Calculated properties

ScSeBr in Pmmn by a calculation of effective masses (r²SCAN on HSE06+D3's structure, without spin-orbit coupling) -> smallest principal effective mass of holes 0.28 mₑ, hole effective mass in the heaviest direction 35.52 mₑ, separation ΔE between the top valence band and the next lower band at the hole band edge 0.25 eV, smallest splitting between the lowest and next conduction bands near the conduction band minimum 0.00 eV, smallest energy separation to the next band among states near the valence band maximum 0.19 eV
MoAs2Te2 in P3m1, #156 by r²SCAN+D4 -> smallest energy separation to the next band among states near the valence band maximum 0.66 eV, smallest principal effective mass of holes 1.44 mₑ, hole effective mass in the heaviest direction 4.60 mₑ, separation ΔE between the top valence band and the next lower band at the hole band edge 0.94 eV, average in-plane hole effective mass 1.44 mₑ
delafossite CuInO2 in R-3m, #166 by r²SCAN -> electron effective mass for density of states calculations 0.51 mₑ, minimum directional electron effective mass 0.48 mₑ, maximum directional electron effective mass 0.58 mₑ, energy separation to the next conduction band at the CBM 3.78 eV, valence-band DOS effective mass 13.03 mₑ, smallest principal effective mass of holes 1.98 mₑ
ordered Sr0.75Ca0.25F2 in Pm-3m, #221 by r²SCAN -> εs 7.0